Calculated properties

SrZn2F6 (space group P-31m) was studied in WC, where its formation energy equals -3.0 eV/atom.